DFT results

Q: What does DFT (r2SCAN) give for orthorhombic NdV2O9I (#57) (remark: 4f moments left out)?
A: The total magnetic moment per atom is 0.00 μB per atom.

Q: What does DFT (r2SCAN) give for rhombohedral Sn2Rb2O3 (#166)?
A: The P-wave modulus M as provided to AMSET is 60 GPa, the ε∞ (AMSET input) is 4.4, the εs (AMSET input) is 9.0, the effective polar optical phonon energy is 32 meV, the deformation potential constant for holes is 0.6 eV and the peak p-type ZT at 300 K with an assumed lattice thermal conductivity is 0.10.

Q: What does DFT (r2SCAN) give for orthorhombic Sc2LiO3 (#71)?
A: The ΔHf is -3.20 eV atom⁻¹.

Q: What does r2SCAN+D4 give for HfTiCl4 (Cm)?
A: The calculated E_gap is 0.91 eV.

Task: estimate the r2SCAN+rVV10 result for MgIn2Te4 (I-4).
Answer: electron density-of-states effective mass 0.20 m₀, smallest principal value of the conduction-band effective mass tensor 0.19 m₀, effective electron mass mn* in the direction of largest mass 0.28 m₀, splitting between the lowest and next conduction bands at the conduction band minimum 0.45 eV, valence-band DOS effective mass 1.93 m₀ and minimum eigenvalue of the hole effective-mass tensor 0.72 m₀

Q: What does r2SCAN with spin-orbit coupling give for orthorhombic BiCdCaBaAs (#36)?
A: The r2SCAN spin splitting at the valence band maximum is 73 meV, the Rashba spin-orbit coupling strength at the top of the valence band in r2SCAN is 2.12 eV Å, the r2SCAN share of the spin texture along one axis near the VBM is 96 %, the overall proportion of VBM spin polarization along one axis from r2SCAN is 90 % and the spin splitting at the bottom of the conduction band with the r2SCAN meta-GGA is 137 meV.

Q: What does linear response in PBEsol give for rhombohedral SnTh2Po (#166)?
A: The electron-phonon coupling parameter λel-ph is 0.34.

Q: What does DFT (r2SCAN) give for monoclinic Ti2SrBaO6 (#8)?
A: The calculated E_gap is 2.63 eV.
In experiments on Ba0.5Sr0.5TiO3 (alloy, Pm-3m), the optical gap is 3.2 eV (film, spin-coated at 8000 rpm on Si, annealed at 850 C, Tauc plot from reflectance).

Task: estimate the an optimally tuned hybrid with spin-orbit coupling result for monoclinic Zn3HgGe2S8 (#5).
Answer: calculated E_gap 3.62 eV

Task: estimate the DFT (r2SCAN) result for K2TeI4 (P4/mmm).
Answer: ε∞ 3.99

Q: What does DFT (r2SCAN) give for orthorhombic SnZr2Sc (#63)?
A: The mass density is 6.42 g/cm³, the energy above the convex hull of competing phases is 62 meV/atom, the E_coh is 5.08 eV atom⁻¹ and the Fermi-level density of states is 0.84 per eV per atom.

Q: What does r2SCAN+rVV10 give for orthorhombic PtGeSe (#29)?
A: The average electron effective mass is 0.20 m₀.

Q: What does DFT (r2SCAN) give for orthorhombic ZnPtSi (#62)?
A: The solar absorptance of a flat surface is 23 %, the LSPR quality factor −ε′/ε″ (λ = 633 nm) is 2.34, the optical reflectivity at a wavelength of 633 nm is 83 % and the daylight transmittance at a film thickness of 10 nm is 49 %.

Task: estimate the r2SCAN+D4 result for orthorhombic CeBiO6I (#29) (remark: without LO-TO splitting).
Answer: ω_max(Γ) 777 1/cm

Task: estimate the r2SCAN+rVV10 result for monoclinic NbC2O4 (#8).
Answer: volume 14.6 A^3/atom

Q: What does DFT (r2SCAN) give for rhombohedral RhO2H (#160)?
A: The volume is 9.3 A^3/atom.

Q: What does DFT (r2SCAN) give for pseudowollastonite-type BaGeO3?
A: The calculated minimum direct band gap is 4.34 eV.

Q: What does r2SCAN+rVV10 give for rhombohedral FrGeCl3 (#160)?
A: The mass density is 4.24 g/cm³ and the energy above the convex hull of competing phases is -44 meV/atom.

Task: estimate the r2SCAN+rVV10 result for Ag2PtBr6 (R-3).
Answer: electron density-of-states effective mass 5.03 m₀, smallest principal value of the conduction-band effective mass tensor 1.29 m₀, effective electron mass mn* in the direction of largest mass 1.90 m₀, splitting between the lowest and next conduction bands at the conduction band minimum 0.44 eV, valence-band DOS effective mass 7.96 m₀ and minimum eigenvalue of the hole effective-mass tensor 2.14 m₀

Task: estimate the r2SCAN with spin-orbit coupling result for orthorhombic GaIrBaGe2 (#44).
Answer: average band spin splitting at the Fermi energy calculated with r2SCAN 141 meV

Q: What does DFT (PBE) give for ZrCd2Pb (P4/mmm)?
A: The total magnetic moment per atom is 0.00 μB per atom.

Task: estimate the r2SCAN+rVV10 result for Li2Sr3Ge3 (Cmcm).
Answer: total magnetic moment per atom 0.00 μB per atom

Task: estimate the DFT (r2SCAN) result for Sr2Mg2Zn (Immm).
Answer: ΔHf -0.06 eV atom⁻¹

Q: What does hybrid DFT (HSE06) give for trigonal CrAgRbO4 (#156)?
A: The calculated minimum direct band gap is 3.34 eV.